Simulation summary

RbZr₂OTe₂ (P4/mmm); DFT (PBEsol); formation enthalpy: -1.58 eV per atom
IrS2 (P-1), (001) surface; r2SCAN meta-GGA; surface formation energy: 0.05 J/m2
BeCd₇SnSi₇As₁₂P₄ (P1); B3LYP; calculated band gap Eg: 1.68 eV
BaLuAgTe₃ (Cmcm); HSE06 hybrid DFT; calculated direct band gap: 1.67 eV
GdCrAs₃₀Te₁₆Se₃₂ (Cm); r²SCAN+rVV10; mass per unit volume: 5.61 g/cc; E_compound − E_competing phases: 18 meV/atom; cohesive energy: 2.99 eV per atom
Th₆Pt₄Sn₃ (I4/mcm); r2SCAN meta-GGA; incompressibility: 88 GPa
Ag3BiS3 (R3c), (0001) surface; r2SCAN meta-GGA; surface formation energy: 0.38 J/m2
ZnInGa₂As₃Te (Cmc2₁); r2SCAN meta-GGA; formation enthalpy: -0.41 eV per atom